Task: estimate the PET-OMAD-S (machine-learned potential) result for β-SrCN2 (remark: without LO-TO splitting).
Answer: ω_max(Γ) 2011 1/cm

Task: estimate the HSE06 hybrid DFT result for CdPt2In in Pmm2.
Answer: electronic DOS in a window of about ±0.2 eV centered on the Fermi energy 0.243 states/eV per atom and average Fermi velocity 12.49 10⁵ m/s